Relaxed structures from a DFT study of these cases:
- tetrakis(dimethylamido)hafnium adsorbed on a full inhibitor layer of (dimethylamino)dimethyl(3,3,3-trifluoropropyl)silane (bound by SiMe2(C2H4CF3)(NMe2) + H* → SiC5H10F3* + C2H7N; 1.7 per nm²) on amorphous HfO2 with 6.7 OH per nm²
- the reaction Hf(NMe2)4 → HfC8H24N4(H)* (in which the surface's O-H bond parts, with what it took from the surface in brackets; Hf(NMe2)4 = tetrakis(dimethylamido)hafnium) at a full inhibitor layer of (dimethylamino)dimethyl(3,3,3-trifluoropropyl)silane (bound by SiMe2(C2H4CF3)(NMe2) + H* → SiC5H10F3* + C2H7N; 1.7 per nm²) on amorphous HfO2 with 6.7 OH per nm²
- the reaction O-H* + Hf(NMe2)4 → O-Hf(NMe2)3* + HNMe2 (Hf(NMe2)4 = tetrakis(dimethylamido)hafnium) at a full inhibitor layer of (dimethylamino)dimethyl(3,3,3-trifluoropropyl)silane (bound by SiMe2(C2H4CF3)(NMe2) + H* → SiC5H10F3* + C2H7N; 1.7 per nm²) on amorphous HfO2 with 6.7 OH per nm²
- the reaction O-[C5H10F3Si]* + Hf(NMe2)4 → O-Hf(NMe2)3* + [C5H10F3Si]NMe2 (Hf(NMe2)4 = tetrakis(dimethylamido)hafnium) at a full inhibitor layer of (dimethylamino)dimethyl(3,3,3-trifluoropropyl)silane (bound by SiMe2(C2H4CF3)(NMe2) + H* → SiC5H10F3* + C2H7N; 1.7 per nm²) on amorphous HfO2 with 6.7 OH per nm²
- tetrakis(dimethylamido)hafnium adsorbed on a full inhibitor layer of (dimethylamino)dimethyl(3,3,3-trifluoropropyl)silane (bound by SiMe2(C2H4CF3)(NMe2) + H* → SiC5H10F3* + C2H7N; 1.7 per nm²), less one molecule per cell, on amorphous HfO2 with 6.7 OH per nm²
- the reaction O-H* + Hf(NMe2)4 → O-Hf(NMe2)3* + HNMe2 (Hf(NMe2)4 = tetrakis(dimethylamido)hafnium) at a full inhibitor layer of (dimethylamino)dimethyl(3,3,3-trifluoropropyl)silane (bound by SiMe2(C2H4CF3)(NMe2) + H* → SiC5H10F3* + C2H7N; 1.7 per nm²), less one molecule per cell, on amorphous HfO2 with 6.7 OH per nm²
- the reaction Hf(NMe2)4 → HfC8H24N4(H)* (in which the surface's O-H bond parts, with what it took from the surface in brackets; Hf(NMe2)4 = tetrakis(dimethylamido)hafnium) at a full inhibitor layer of (dimethylamino)dimethyl(3,3,3-trifluoropropyl)silane (bound by SiMe2(C2H4CF3)(NMe2) + H* → SiC5H10F3* + C2H7N; 1.7 per nm²), less one molecule per cell, on amorphous HfO2 with 6.7 OH per nm²
- the reaction O-[C5H10F3Si]* + Hf(NMe2)4 → O-Hf(NMe2)3* + [C5H10F3Si]NMe2 (Hf(NMe2)4 = tetrakis(dimethylamido)hafnium) at a full inhibitor layer of (dimethylamino)dimethyl(3,3,3-trifluoropropyl)silane (bound by SiMe2(C2H4CF3)(NMe2) + H* → SiC5H10F3* + C2H7N; 1.7 per nm²), less one molecule per cell, on amorphous HfO2 with 6.7 OH per nm²

They can include metastable forms and reference structures, such as a clean host or a free molecule. Learned potentials proposed many of the starting structures, and made any amorphous part.

A slab (C5F3H23Hf28O63Si), relaxed in r2SCAN+rVV10 with the first 49 atoms held:
123
Lattice="11.0452 0 0 -0.3012 10.8186 0 0 0 30" pbc="T T F"
H 3.936 6.808 6
O 4.147 7.473 6.655
H 0.503 1.544 7.021
H 2.618 3.776 7.005
O 1.034 0.885 7.479
O 1.971 3.436 7.627
H 6.892 8.544 7.691
O 1.544 9.102 7.87
O 9.528 8.735 8.066
Hf 3.057 7.979 8.209
H 4.377 10.627 8.22
O 2.018 6.307 8.3
O 4.565 9.685 8.312
O 6.901 8.257 8.61
Hf -0.088 9.996 8.559
O 10.165 4.413 8.75
Hf 2.333 1.742 8.914
O 4.261 1.958 8.916
Hf 1.026 4.792 8.981
H 6.879 6.044 8.958
O 9.872 0.572 9.287
O 6.962 5.309 9.578
O 7.571 2.533 9.751
Hf 8.725 8.243 9.782
O 1.72 0.124 9.932
Hf 5.617 9.168 10.042
O 1.548 3.061 10.13
Hf 8.717 4.309 10.109
O 3.958 7.954 10.117
Hf 5.618 2.347 10.356
O 9.403 6.454 10.389
O 10.53 9.066 10.431
O 5.564 0.263 10.567
Hf 8.797 1.012 10.78
O 7.66 9.826 10.836
O 0.983 5.385 10.872
O 5.046 4.194 10.951
O 6.887 7.56 10.973
O 9.74 2.813 11.216
Hf 6.206 5.764 11.69
O 1.466 8.172 11.661
Hf 0.733 10.249 11.7
Hf -0.152 6.857 11.828
Hf 0.517 3.438 11.92
O 7.726 4.499 11.956
O 4.279 2.079 12.061
O 6.846 1.814 12.203
Hf 3.387 7.977 12.179
O 5.192 9.052 12.168
O 9.956 0.163 12.262
O 0.98 1.475 12.336
O 4.173 6.112 12.328
O 2.795 10.174 12.544
Hf 5.155 0.299 12.633
O 10.298 5.04 12.598
Hf 7.384 8.706 12.746
Hf 4.027 4.005 12.764
O 9.405 8.089 12.793
O 2.092 3.873 13.161
O 6.728 6.889 13.463
O 6.689 10.462 13.506
Hf 7.479 3.123 13.61
O 5.771 4.243 13.613
O 0.448 9.898 13.728
O 0.389 6.87 13.92
Hf 10.789 1.063 13.99
O -0.065 3.155 14.211
O 3.023 8.107 14.239
O 8.86 1.728 14.257
O 4.42 0.154 14.521
Hf 10.226 5.142 14.584
O 8.271 4.708 14.79
Hf 10.158 8.588 14.753
O 7.946 8.759 14.835
Hf 2.243 10.081 14.756
H 5.788 4.871 14.922
O 3.217 5.19 15.021
O 1.57 1.22 15.07
O 6.569 1.872 15.113
Hf 7.92 0.139 15.161
Hf 1.864 3.323 15.163
O 3.898 2.85 15.315
Hf 7.42 6.694 15.359
Hf 1.939 6.794 15.369
O 9.634 10.515 15.39
O 9.457 6.829 15.63
O 0.765 5.057 15.806
O 5.879 5.303 15.847
O 0.998 8.609 15.861
Hf 4.93 1.301 16.087
O 3.11 10.657 16.705
O 6.208 10.654 16.681
Hf 4.19 4.644 16.808
F 9.893 3.176 16.896
O 6.62 7.658 16.931
H 6.115 9.717 16.942
O 2.986 6.448 17.171
O 2.344 3.59 17.253
H 7.457 4.086 17.326
H 2.5 10.717 17.445
H 6.02 7.151 17.493
O 5.014 2.761 17.612
H 1.657 4.149 17.634
F 8.47 1.774 17.739
C 9.096 2.959 17.974
H 3.144 6.934 17.982
C 8.12 4.079 18.197
H 8.697 5.009 18.178
H 5.52 2.813 18.424
O 5.024 5.391 18.501
F 9.919 2.758 19.017
H 7.456 7.202 19.4
C 7.348 3.939 19.511
H 6.948 2.919 19.601
Si 5.982 5.232 19.804
C 6.812 6.853 20.21
H 8.045 4.024 20.353
H 6.066 7.633 20.387
H 4.48 3.687 21.033
H 7.417 6.766 21.117
C 4.984 4.63 21.263
H 4.213 5.356 21.533
H 5.61 4.468 22.145

A slab (C13F3H47Hf29N4O63Si), relaxed in r2SCAN+rVV10 with the first 49 atoms held:
160
Lattice="11.0452 0 0 -0.3012 10.8186 0 0 0 30" pbc="T T F"
H 3.936 6.808 6
O 4.147 7.473 6.655
H 0.503 1.544 7.021
H 2.618 3.776 7.005
O 1.034 0.885 7.479
O 1.971 3.436 7.627
H 6.892 8.544 7.691
O 1.544 9.102 7.87
O 9.528 8.735 8.066
Hf 3.057 7.979 8.209
H 4.377 10.627 8.22
O 2.018 6.307 8.3
O 4.565 9.685 8.312
O 6.901 8.257 8.61
Hf -0.088 9.996 8.559
O 10.165 4.413 8.75
Hf 2.333 1.742 8.914
O 4.261 1.958 8.916
Hf 1.026 4.792 8.981
H 6.879 6.044 8.958
O 9.872 0.572 9.287
O 6.962 5.309 9.578
O 7.571 2.533 9.751
Hf 8.725 8.243 9.782
O 1.72 0.124 9.932
Hf 5.617 9.168 10.042
O 1.548 3.061 10.13
Hf 8.717 4.309 10.109
O 3.958 7.954 10.117
Hf 5.618 2.347 10.356
O 9.403 6.454 10.389
O 10.53 9.066 10.431
O 5.564 0.263 10.567
Hf 8.797 1.012 10.78
O 7.66 9.826 10.836
O 0.983 5.385 10.872
O 5.046 4.194 10.951
O 6.887 7.56 10.973
O 9.74 2.813 11.216
Hf 6.206 5.764 11.69
O 1.466 8.172 11.661
Hf 0.733 10.249 11.7
Hf -0.152 6.857 11.828
Hf 0.517 3.438 11.92
O 7.726 4.499 11.956
O 4.279 2.079 12.061
O 6.846 1.814 12.203
Hf 3.387 7.977 12.179
O 5.192 9.052 12.168
O 9.972 0.141 12.253
O 0.986 1.455 12.329
O 4.177 6.121 12.333
O 2.79 10.186 12.537
Hf 5.227 0.32 12.605
O 10.311 5.037 12.599
Hf 7.443 8.696 12.74
Hf 4.036 4.007 12.789
O 9.398 8.07 12.806
O 2.095 3.816 13.119
O 6.726 6.887 13.454
O 6.738 10.459 13.477
Hf 7.501 3.126 13.617
O 5.787 4.239 13.633
O 0.464 9.841 13.805
Hf 10.794 1.041 13.972
O 0.378 6.895 13.97
O 8.871 1.714 14.22
O -0.06 3.134 14.211
O 2.994 8.156 14.251
O 4.452 0.244 14.447
Hf 10.239 5.145 14.578
Hf 2.341 10.149 14.665
O 8.279 4.665 14.783
O 3.25 5.119 14.861
O 7.957 8.763 14.866
O 1.599 1.214 15.037
H 5.824 4.772 14.975
Hf 10.143 8.576 14.961
Hf 7.918 0.139 15.145
O 6.612 1.88 15.137
Hf 1.88 3.297 15.114
O 3.904 2.837 15.303
Hf 2.061 6.705 15.343
Hf 7.356 6.671 15.321
O 9.64 10.563 15.402
O 9.382 6.76 15.556
O 0.788 5.035 15.801
O 5.908 5.233 15.897
Hf 4.948 1.305 16.092
O 0.975 8.465 16.21
O 3.176 10.623 16.607
O 6.148 10.614 16.604
O 6.323 7.742 16.717
Hf 4.157 4.663 16.806
H 6.003 9.652 16.75
O 3.144 6.436 17.001
H 5.562 7.317 17.132
H 11.022 0.371 17.245
O 2.331 3.587 17.22
F 9.867 3.59 17.337
H 2.488 10.678 17.325
H 1.056 1.727 17.508
H 1.622 4.163 17.531
O 4.979 2.71 17.629
N 9.649 8.674 17.605
H 7.324 4.15 17.654
H 8.754 10.576 17.713
H 8.419 6.968 17.786
H 10.138 6.623 17.881
H 7.638 9.205 17.894
C 0.589 0.874 18.002
F 8.646 1.978 18.127
H 2.471 6.98 18.129
C 8.632 9.581 18.133
C 9.37 7.356 18.165
Hf 0.57 8.909 18.348
C 9.066 3.24 18.374
H 5.391 2.778 18.49
N 1.305 10.795 18.543
C 7.924 4.181 18.57
O 4.844 5.204 18.648
H 8.356 5.179 18.648
H 10.979 1.251 18.793
H 3.034 1.475 18.935
N 1.929 7.278 19.033
H 0.705 5.55 19.13
H 8.705 9.676 19.227
H 9.265 7.393 19.255
H 3.377 8.789 19.28
C 2.492 0.676 19.458
F 9.871 3.183 19.462
H 2.431 5.286 19.486
H 6.733 7.312 19.528
C 1.587 5.969 19.62
H 6.744 2.829 19.789
C 7.101 3.867 19.816
C 2.963 7.947 19.843
H 2.915 10.81 19.901
Si 5.689 5.113 20.018
H 3.786 7.256 20.031
H 1.931 1.148 20.275
N -0.112 8.953 20.349
C 6.482 6.761 20.439
H 0.073 0.247 20.469
H 7.737 3.924 20.705
H 1.382 6.062 20.685
H 10.588 6.896 20.733
H 2.543 8.307 20.785
H 7.401 6.63 21.018
H 5.819 7.396 21.032
C 10.678 10.18 21.083
H 4.115 3.59 21.187
C 10.553 7.865 21.226
C 4.626 4.523 21.442
H 9.643 10.208 21.461
H 9.524 7.996 21.603
H 3.859 5.255 21.708
H 0.288 10.274 21.966
H 0.157 7.811 22.118
H 5.229 4.341 22.336

A slab (C11F3H40Hf29N3O63Si), relaxed in r2SCAN+rVV10 with the first 49 atoms held:
150
Lattice="11.0452 0 0 -0.3012 10.8186 0 0 0 30" pbc="T T F"
H 3.936 6.808 6
O 4.147 7.473 6.655
H 0.503 1.544 7.021
H 2.618 3.776 7.005
O 1.034 0.885 7.479
O 1.971 3.436 7.627
H 6.892 8.544 7.691
O 1.544 9.102 7.87
O 9.528 8.735 8.066
Hf 3.057 7.979 8.209
H 4.377 10.627 8.22
O 2.018 6.307 8.3
O 4.565 9.685 8.312
O 6.901 8.257 8.61
Hf -0.088 9.996 8.559
O 10.165 4.413 8.75
Hf 2.333 1.742 8.914
O 4.261 1.958 8.916
Hf 1.026 4.792 8.981
H 6.879 6.044 8.958
O 9.872 0.572 9.287
O 6.962 5.309 9.578
O 7.571 2.533 9.751
Hf 8.725 8.243 9.782
O 1.72 0.124 9.932
Hf 5.617 9.168 10.042
O 1.548 3.061 10.13
Hf 8.717 4.309 10.109
O 3.958 7.954 10.117
Hf 5.618 2.347 10.356
O 9.403 6.454 10.389
O 10.53 9.066 10.431
O 5.564 0.263 10.567
Hf 8.797 1.012 10.78
O 7.66 9.826 10.836
O 0.983 5.385 10.872
O 5.046 4.194 10.951
O 6.887 7.56 10.973
O 9.74 2.813 11.216
Hf 6.206 5.764 11.69
O 1.466 8.172 11.661
Hf 0.733 10.249 11.7
Hf -0.152 6.857 11.828
Hf 0.517 3.438 11.92
O 7.726 4.499 11.956
O 4.279 2.079 12.061
O 6.846 1.814 12.203
Hf 3.387 7.977 12.179
O 5.192 9.052 12.168
O 9.984 0.163 12.252
O 1.005 1.484 12.356
O 4.173 6.129 12.352
O 2.78 10.199 12.546
Hf 5.18 0.314 12.619
O 10.289 5.048 12.608
Hf 7.369 8.697 12.748
Hf 4.041 3.95 12.841
O 9.398 8.102 12.801
O 2.061 4.023 13.148
O 6.739 6.896 13.474
O 6.709 10.468 13.497
Hf 7.476 3.157 13.602
O 5.806 4.313 13.624
O 0.464 9.862 13.767
O 0.365 6.898 13.927
Hf 10.774 1.051 13.988
O -0.064 3.14 14.181
O 3.024 8.151 14.231
O 8.853 1.741 14.269
O 4.473 0.1 14.491
Hf 10.234 5.138 14.591
Hf 10.112 8.584 14.742
Hf 2.302 10.113 14.736
O 3.826 2.717 14.78
O 8.276 4.714 14.831
O 7.939 8.751 14.845
H 5.728 4.937 15.016
O 3.337 5.204 15.047
O 1.53 1.209 15.084
O 6.54 1.912 15.058
Hf 1.883 3.275 15.085
Hf 7.885 0.172 15.161
Hf 2.013 6.704 15.249
Hf 7.437 6.707 15.386
O 9.602 10.511 15.37
O 9.483 6.83 15.652
O 0.813 5.007 15.75
O 5.833 5.413 15.908
Hf 4.834 1.443 15.969
O 1.064 8.542 16.012
O 3.119 10.803 16.656
O 6.158 10.814 16.679
Hf 4.1 5.036 16.972
O 6.775 7.644 17.026
H 6.012 9.918 17.021
F 9.901 3.416 17.064
O 2.567 3.527 17.134
O 2.732 6.659 17.153
O 5.076 3.074 17.348
H 6.02 3.213 17.483
H 7.559 4.543 17.465
F 8.271 2.092 17.62
H 6.21 7.156 17.641
H 2.91 10.412 17.558
H 0.941 0.205 17.709
H 10.227 0.194 17.692
H 1.84 3.774 17.719
H 4.42 8.423 18.042
C 9.006 3.154 18.052
Hf 1.394 8.178 18.117
H 0.529 5.115 18.195
C -0.243 10.733 18.288
C 8.131 4.333 18.376
H 8.787 5.193 18.543
O 5.055 5.71 18.594
H 8.699 9.129 18.589
N -0.239 9.316 18.607
C 4.214 9.02 18.931
H 4.881 9.896 18.923
N 2.814 9.435 18.966
F 9.72 2.724 19.103
H 0.038 0.527 19.202
C 9.565 8.939 19.244
C 0.658 5.327 19.261
H 6.713 3.106 19.463
N 0.899 6.729 19.469
H 9.573 7.875 19.483
C 7.227 4.067 19.583
H 1.476 4.699 19.662
H 7.225 7.49 19.724
H 10.789 4.994 19.777
H 4.476 8.416 19.807
Si 5.919 5.388 19.944
H 3.455 0.452 19.962
C 2.59 10.334 20.089
H 9.395 9.501 20.177
H 1.534 10.579 20.183
H 7.847 3.958 20.479
C 6.796 6.92 20.551
H 4.309 3.778 20.91
C 0.826 7.077 20.873
H 0.978 8.15 21.017
H 2.924 9.88 21.033
H 6.122 7.584 21.095
H 7.611 6.656 21.232
C 4.782 4.703 21.253
H -0.156 6.824 21.305
H 3.987 5.42 21.476
H 1.587 6.545 21.464
H 5.307 4.485 22.186

A slab (C5F3H23Hf28O63Si), relaxed in r2SCAN+rVV10 with the first 49 atoms held:
123
Lattice="11.0452 0 0 -0.3012 10.8186 0 0 0 30" pbc="T T F"
H 3.936 6.808 6
O 4.147 7.473 6.655
H 0.503 1.544 7.021
H 2.618 3.776 7.005
O 1.034 0.885 7.479
O 1.971 3.436 7.627
H 6.892 8.544 7.691
O 1.544 9.102 7.87
O 9.528 8.735 8.066
Hf 3.057 7.979 8.209
H 4.377 10.627 8.22
O 2.018 6.307 8.3
O 4.565 9.685 8.312
O 6.901 8.257 8.61
Hf -0.088 9.996 8.559
O 10.165 4.413 8.75
Hf 2.333 1.742 8.914
O 4.261 1.958 8.916
Hf 1.026 4.792 8.981
H 6.879 6.044 8.958
O 9.872 0.572 9.287
O 6.962 5.309 9.578
O 7.571 2.533 9.751
Hf 8.725 8.243 9.782
O 1.72 0.124 9.932
Hf 5.617 9.168 10.042
O 1.548 3.061 10.13
Hf 8.717 4.309 10.109
O 3.958 7.954 10.117
Hf 5.618 2.347 10.356
O 9.403 6.454 10.389
O 10.53 9.066 10.431
O 5.564 0.263 10.567
Hf 8.797 1.012 10.78
O 7.66 9.826 10.836
O 0.983 5.385 10.872
O 5.046 4.194 10.951
O 6.887 7.56 10.973
O 9.74 2.813 11.216
Hf 6.206 5.764 11.69
O 1.466 8.172 11.661
Hf 0.733 10.249 11.7
Hf -0.152 6.857 11.828
Hf 0.517 3.438 11.92
O 7.726 4.499 11.956
O 4.279 2.079 12.061
O 6.846 1.814 12.203
Hf 3.387 7.977 12.179
O 5.192 9.052 12.168
O 9.956 0.163 12.262
O 0.98 1.475 12.336
O 4.173 6.112 12.327
O 2.796 10.174 12.544
Hf 5.155 0.299 12.633
O 10.298 5.04 12.598
Hf 7.384 8.706 12.746
Hf 4.027 4.005 12.764
O 9.405 8.089 12.792
O 2.092 3.872 13.161
O 6.728 6.889 13.463
O 6.688 10.462 13.506
Hf 7.479 3.123 13.61
O 5.77 4.242 13.613
O 0.448 9.898 13.728
O 0.389 6.87 13.919
Hf 10.789 1.063 13.99
O -0.065 3.155 14.211
O 3.023 8.107 14.239
O 8.86 1.728 14.257
O 4.42 0.155 14.521
Hf 10.226 5.142 14.585
O 8.27 4.708 14.79
Hf 10.158 8.588 14.753
O 7.947 8.759 14.835
Hf 2.243 10.081 14.757
H 5.788 4.871 14.923
O 3.217 5.19 15.02
O 1.57 1.22 15.07
O 6.57 1.873 15.114
Hf 7.92 0.139 15.161
Hf 1.864 3.323 15.163
O 3.898 2.85 15.316
Hf 7.419 6.694 15.358
Hf 1.939 6.794 15.369
O 9.634 10.515 15.39
O 9.457 6.829 15.63
O 0.765 5.058 15.806
O 5.879 5.303 15.848
O 0.998 8.609 15.861
Hf 4.93 1.301 16.087
O 3.11 10.657 16.705
O 6.209 10.654 16.681
Hf 4.19 4.644 16.808
F 9.892 3.177 16.895
O 6.618 7.66 16.929
H 6.116 9.717 16.942
O 2.987 6.448 17.17
O 2.344 3.59 17.254
H 7.456 4.081 17.326
H 2.501 10.716 17.445
H 6.018 7.153 17.491
O 5.014 2.76 17.613
H 1.656 4.149 17.634
F 8.475 1.773 17.748
C 9.099 2.961 17.975
H 3.143 6.933 17.982
C 8.119 4.08 18.196
H 8.694 5.011 18.173
H 5.517 2.812 18.427
O 5.023 5.391 18.501
F 9.924 2.768 19.018
H 7.455 7.206 19.393
C 7.35 3.942 19.511
H 6.951 2.922 19.604
Si 5.984 5.235 19.804
C 6.813 6.857 20.206
H 8.048 4.03 20.352
H 6.068 7.637 20.384
H 4.481 3.694 21.037
H 7.422 6.771 21.11
C 4.988 4.636 21.266
H 4.219 5.363 21.536
H 5.616 4.474 22.145

A slab (C13F3H47Hf29N4O63Si), relaxed in r2SCAN+rVV10 with the first 49 atoms held:
160
Lattice="11.0452 0 0 -0.3012 10.8186 0 0 0 30" pbc="T T F"
H 3.936 6.808 6
O 4.147 7.473 6.655
H 0.503 1.544 7.021
H 2.618 3.776 7.005
O 1.034 0.885 7.479
O 1.971 3.436 7.627
H 6.892 8.544 7.691
O 1.544 9.102 7.87
O 9.528 8.735 8.066
Hf 3.057 7.979 8.209
H 4.377 10.627 8.22
O 2.018 6.307 8.3
O 4.565 9.685 8.312
O 6.901 8.257 8.61
Hf -0.088 9.996 8.559
O 10.165 4.413 8.75
Hf 2.333 1.742 8.914
O 4.261 1.958 8.916
Hf 1.026 4.792 8.981
H 6.879 6.044 8.958
O 9.872 0.572 9.287
O 6.962 5.309 9.578
O 7.571 2.533 9.751
Hf 8.725 8.243 9.782
O 1.72 0.124 9.932
Hf 5.617 9.168 10.042
O 1.548 3.061 10.13
Hf 8.717 4.309 10.109
O 3.958 7.954 10.117
Hf 5.618 2.347 10.356
O 9.403 6.454 10.389
O 10.53 9.066 10.431
O 5.564 0.263 10.567
Hf 8.797 1.012 10.78
O 7.66 9.826 10.836
O 0.983 5.385 10.872
O 5.046 4.194 10.951
O 6.887 7.56 10.973
O 9.74 2.813 11.216
Hf 6.206 5.764 11.69
O 1.466 8.172 11.661
Hf 0.733 10.249 11.7
Hf -0.152 6.857 11.828
Hf 0.517 3.438 11.92
O 7.726 4.499 11.956
O 4.279 2.079 12.061
O 6.846 1.814 12.203
Hf 3.387 7.977 12.179
O 5.192 9.052 12.168
O 9.963 0.166 12.261
O 4.184 6.121 12.339
O 0.993 1.479 12.352
O 2.788 10.181 12.543
Hf 5.153 0.299 12.626
O 10.288 5.041 12.594
Hf 7.382 8.706 12.743
Hf 4.044 3.981 12.826
O 9.403 8.095 12.791
O 2.079 3.942 13.134
O 6.743 6.896 13.466
O 6.699 10.469 13.497
Hf 7.493 3.143 13.592
O 5.811 4.283 13.626
O 0.451 9.902 13.734
O 0.377 6.876 13.921
Hf 10.781 1.061 13.988
O -0.06 3.158 14.19
O 3.033 8.125 14.243
O 8.861 1.734 14.267
O 4.457 0.073 14.521
Hf 10.246 5.157 14.578
Hf 10.164 8.587 14.74
O 8.291 4.722 14.807
O 7.948 8.761 14.839
Hf 2.256 10.062 14.759
O 3.867 2.758 14.969
H 5.788 4.894 14.964
O 3.281 5.196 14.977
O 1.535 1.22 15.104
O 6.571 1.901 15.102
Hf 1.884 3.293 15.092
Hf 7.907 0.149 15.155
Hf 7.437 6.707 15.36
Hf 1.998 6.779 15.378
O 9.624 10.516 15.397
O 9.475 6.839 15.657
O 0.787 5.045 15.801
O 5.877 5.357 15.875
O 0.994 8.607 15.88
Hf 4.88 1.372 15.993
O 3.099 10.704 16.687
O 6.188 10.724 16.684
F 9.946 3.13 16.883
Hf 4.131 4.9 16.863
H 6.064 9.79 16.932
O 6.693 7.662 16.98
O 2.393 3.635 17.183
O 2.94 6.516 17.156
H 7.446 3.894 17.25
H 0.343 0.274 17.397
H 1.643 4.224 17.357
O 4.9 2.875 17.491
H 6.075 7.154 17.521
H 2.507 10.695 17.455
F 8.633 1.66 17.785
H 10.801 7.389 17.822
C 9.156 2.9 17.954
C 8.093 3.942 18.131
H 8.598 4.914 18.103
H 10.867 5.68 18.222
H 10.655 9.602 18.205
H 5.449 2.898 18.276
H 1.99 6.753 18.321
H 3.821 8.77 18.416
C -0.047 10.629 18.386
H 2.11 1.757 18.468
O 5.104 5.482 18.59
C -0.06 6.687 18.635
H 10.519 0.335 18.949
F 9.99 2.825 19.02
H 5 9.89 19.11
N 1.22 10.633 19.106
N 1.309 6.87 19.153
H 7.681 7.093 19.214
H 5.166 8.126 19.322
C 4.455 8.956 19.3
C 2.007 1.159 19.38
C 7.316 3.767 19.437
H 10.253 6.839 19.431
H 6.828 2.783 19.459
H 1.56 4.812 19.607
Si 6.139 5.213 19.801
H 2.983 1.114 19.871
H 1.312 1.694 20.045
Hf 1.755 8.904 19.968
C 1.668 5.79 20.091
C 7.287 6.661 20.137
H 8.018 3.741 20.279
H 2.709 5.902 20.397
N 3.66 9.031 20.524
H 6.786 7.466 20.679
H 8.127 6.329 20.757
H 1.017 5.813 20.968
H 4.524 3.97 21.237
H 10.424 10.498 21.244
C 5.218 4.803 21.381
H 5 10.246 21.601
H 4.637 5.666 21.722
N 0.712 8.941 21.684
C 4.425 9.315 21.71
H 5.141 8.514 21.935
C 10.681 9.831 22.067
H 5.903 4.532 22.189
H 9.78 9.266 22.343
H 1.947 7.432 22.492
H 3.76 9.426 22.568
C 1.085 8.048 22.767
H -0.084 10.447 22.933
H 0.261 7.373 23.041
H 1.362 8.613 23.669

A slab (C13F3H47Hf29N4O63Si), relaxed in r2SCAN+rVV10 with the first 49 atoms held:
160
Lattice="11.0452 0 0 -0.3012 10.8186 0 0 0 30" pbc="T T F"
H 3.936 6.808 6
O 4.147 7.473 6.655
H 0.503 1.544 7.021
H 2.618 3.776 7.005
O 1.034 0.885 7.479
O 1.971 3.436 7.627
H 6.892 8.544 7.691
O 1.544 9.102 7.87
O 9.528 8.735 8.066
Hf 3.057 7.979 8.209
H 4.377 10.627 8.22
O 2.018 6.307 8.3
O 4.565 9.685 8.312
O 6.901 8.257 8.61
Hf -0.088 9.996 8.559
O 10.165 4.413 8.75
Hf 2.333 1.742 8.914
O 4.261 1.958 8.916
Hf 1.026 4.792 8.981
H 6.879 6.044 8.958
O 9.872 0.572 9.287
O 6.962 5.309 9.578
O 7.571 2.533 9.751
Hf 8.725 8.243 9.782
O 1.72 0.124 9.932
Hf 5.617 9.168 10.042
O 1.548 3.061 10.13
Hf 8.717 4.309 10.109
O 3.958 7.954 10.117
Hf 5.618 2.347 10.356
O 9.403 6.454 10.389
O 10.53 9.066 10.431
O 5.564 0.263 10.567
Hf 8.797 1.012 10.78
O 7.66 9.826 10.836
O 0.983 5.385 10.872
O 5.046 4.194 10.951
O 6.887 7.56 10.973
O 9.74 2.813 11.216
Hf 6.206 5.764 11.69
O 1.466 8.172 11.661
Hf 0.733 10.249 11.7
Hf -0.152 6.857 11.828
Hf 0.517 3.438 11.92
O 7.726 4.499 11.956
O 4.279 2.079 12.061
O 6.846 1.814 12.203
Hf 3.387 7.977 12.179
O 5.192 9.052 12.168
O 9.962 0.166 12.262
O 4.184 6.121 12.339
O 0.994 1.479 12.353
O 2.788 10.18 12.543
Hf 5.153 0.299 12.626
O 10.287 5.041 12.593
Hf 7.383 8.708 12.742
Hf 4.044 3.981 12.825
O 9.403 8.095 12.79
O 2.08 3.943 13.135
O 6.743 6.897 13.465
O 6.698 10.469 13.499
Hf 7.493 3.143 13.592
O 5.811 4.283 13.626
O 0.45 9.903 13.734
O 0.376 6.876 13.922
Hf 10.78 1.061 13.99
O -0.06 3.158 14.188
O 3.031 8.124 14.244
O 8.86 1.734 14.269
O 4.455 0.075 14.521
Hf 10.246 5.157 14.577
Hf 10.164 8.587 14.741
O 8.292 4.721 14.807
O 7.949 8.762 14.838
Hf 2.254 10.06 14.756
O 3.866 2.76 14.969
H 5.791 4.893 14.963
O 3.281 5.2 14.979
O 1.535 1.221 15.107
O 6.57 1.902 15.104
Hf 1.884 3.293 15.091
Hf 7.906 0.148 15.157
Hf 7.436 6.709 15.358
Hf 1.995 6.781 15.382
O 9.624 10.517 15.4
O 9.474 6.839 15.659
O 0.785 5.044 15.801
O 5.88 5.357 15.874
O 0.991 8.608 15.879
Hf 4.879 1.373 15.992
O 3.098 10.696 16.688
O 6.184 10.72 16.683
F 9.96 3.089 16.87
Hf 4.131 4.901 16.862
H 6.059 9.784 16.925
O 6.688 7.674 16.971
O 2.396 3.638 17.183
H 7.464 3.889 17.229
O 2.935 6.513 17.161
H 1.648 4.231 17.352
H 2.489 10.697 17.439
O 4.902 2.878 17.491
H 6.075 7.167 17.518
H -0.146 10.806 17.471
F 8.611 1.637 17.749
H 10.806 7.308 17.825
C 9.158 2.867 17.932
C 8.114 3.929 18.109
H 8.638 4.89 18.073
H 1.892 1.677 18.301
H 5.482 2.91 18.253
H -0.1 5.609 18.256
H 2.015 6.782 18.336
H 3.716 8.848 18.449
H 10.55 9.434 18.504
C -0.162 10.483 18.518
O 5.116 5.49 18.584
C -0.026 6.628 18.65
F 9.979 2.764 19.005
H 10.424 0.244 19.056
N 1.331 6.88 19.171
H 7.778 7.034 19.164
H 5.006 9.815 19.161
N 1.147 10.599 19.151
C 1.907 1.154 19.264
H 5.009 8.032 19.297
C 4.382 8.927 19.327
C 7.339 3.775 19.418
H 10.277 6.761 19.442
H 6.845 2.795 19.455
H 2.931 1.179 19.645
H 1.716 4.84 19.614
Si 6.168 5.227 19.78
H 1.267 1.725 19.952
Hf 1.708 8.9 20.044
C 1.736 5.816 20.111
C 7.32 6.676 20.09
H 8.045 3.754 20.257
H 2.755 5.998 20.453
H 6.807 7.53 20.536
N 3.62 9.024 20.571
H 8.113 6.374 20.783
H 1.056 5.784 20.966
H 4.547 4.015 21.229
H 10.306 10.398 21.313
C 5.268 4.824 21.375
H 4.719 5.696 21.742
C 4.433 9.194 21.747
H 5.082 10.077 21.658
N 0.644 8.883 21.751
H 5.087 8.327 21.92
C 10.572 9.725 22.129
H 5.961 4.519 22.165
H 9.687 9.123 22.379
H 1.918 7.406 22.554
H 3.802 9.324 22.627
C 1.035 7.992 22.828
H -0.232 10.336 23.011
H 0.231 7.287 23.086
H 1.286 8.554 23.738
